Calculations on a neutral Mn vacancy in MnPt7 (I4/mmm) (32-atom cell) with PBEsol+DMFT yield a largest screened d-shell local moment in the paramagnetic phase of 4.154 μB and a maximum instantaneous local moment of a d shell of 4.230 μB.